First-principles data

DFT-r2SCAN run on Sr16Bi8Sc7RhO48 [No. 2], (111)-oriented surface (remark: may be polar) finished: surface energy = 1.24 J/m²
r2SCAN+rVV10 run on LiInZr2S6 [No. 141], (112)-oriented surface (remark: may be polar) finished: surface energy = 0.68 J/m²
r2SCAN+rVV10 run on Tl5Te3 [No. 140], (001)-oriented surface, alternative termination finished: surface energy = 0.37 J/m²
DFT-r2SCAN run on CaLaSb2 [No. 166], (10-11)-oriented surface finished: surface energy = 0.50 J/m²
DFT-r2SCAN run on NiPd4Pt8Al [No. 38], (117)-oriented surface finished: surface energy = 1.65 J/m²
DFT-r2SCAN run on Rh2ZrSn [No. 139], (213)-oriented surface finished: surface energy = 1.64 J/m²
DFT-r2SCAN run on Ta2VB4 [No. 71], (112)-oriented surface finished: surface energy = 2.87 J/m²
DFT-r2SCAN run on Pb3CuSiSe4Br3 [P63], (10-10) surface, another cut finished: surface energy = 0.22 J/m²
r2SCAN+U run on CoAl3O6 [No. 146], (0001)-oriented surface, nonmagnetic calculation (remark: may be polar) finished: surface energy = 2.21 J/m²
DFT-r2SCAN run on K2Pb2O3 [No. 199], (110)-oriented surface finished: surface energy = 0.51 J/m²
r2SCAN+U run on hematite (ferric oxide), (01-12)-oriented surface finished: surface energy = 1.32 J/m² [experiment: Fe2O3 (haematite, R-3c): mean surface energy 1.357 J/m² (surface free energy in vacuo)]
DFT-r2SCAN run on NaSrAs [No. 189], (11-22)-oriented surface (remark: perhaps lowered by a distortion) finished: surface energy = 0.73 J/m²
r2SCAN+rVV10 run on Cd2SiAs2Br2 [No. 115], (001)-oriented surface finished: surface energy = 0.11 J/m²
DFT-r2SCAN run on Ir2Ga [No. 6], (11-4)-oriented surface finished: surface energy = 1.83 J/m²
DFT-r2SCAN run on KSH (potassium hydrosulfide) [No. 11], (100)-oriented surface finished: surface energy = 0.13 J/m²
DFT-r2SCAN run on Ba2O(O2) [P4/nmm], (001) surface finished: surface energy = 0.32 J/m²
DFT-r2SCAN run on Mn2CrAl [No. 225], (331)-oriented surface finished: surface energy = 1.76 J/m²
r2SCAN+rVV10 run on Li4Ba2SrBi4 [Immm], (121) surface finished: surface energy = 0.63 J/m²
DFT-r2SCAN run on CuZn2InSe4 [I-42m], (101) surface finished: surface energy = 0.49 J/m²
r2SCAN+D4 run on SbTe2 [No. 164], (0001)-oriented surface finished: surface energy = 0.16 J/m²
DFT-r2SCAN run on YAg4SnSb2Te8 [No. 12], (121)-oriented surface finished: surface energy = 0.30 J/m²
r2SCAN+rVV10 run on Ba2La2GeSe3 [No. 51], (100)-oriented surface finished: surface energy = 0.52 J/m²
DFT-r2SCAN run on TaNbAuN [Cmcm], (011) surface finished: surface energy = 2.01 J/m²
DFT-r2SCAN run on K2TaNbO6 [No. 38], (100)-oriented surface finished: surface energy = 1.14 J/m²
r2SCAN+rVV10 run on VO2F (vanadium dioxyfluoride) [No. 19], (120)-oriented surface finished: surface energy = 0.34 J/m²
DFT-r2SCAN run on Th2PaP4 [No. 122], (213)-oriented surface finished: surface energy = 1.25 J/m²
DFT-r2SCAN run on Ta3IrAl2 [No. 191], (22-41)-oriented surface finished: surface energy = 2.55 J/m²
r2SCAN+rVV10 run on Ba8MgMn2Pd8Zn [P2/m], (001) surface finished: surface energy = 0.28 J/m²
DFT-r2SCAN run on BaPtSb [No. 187], (10-11)-oriented surface finished: surface energy = 0.64 J/m²
DFT-r2SCAN run on W2O7 [No. 82], (100)-oriented surface (remark: may be polar) finished: surface energy = 0.81 J/m²
DFT-r2SCAN run on Fe3Al2 [No. 47], (010)-oriented surface finished: surface energy = 2.15 J/m²
DFT-r2SCAN run on B4C [Cm], (20-1) surface (remark: may be polar) finished: surface energy = 2.90 J/m²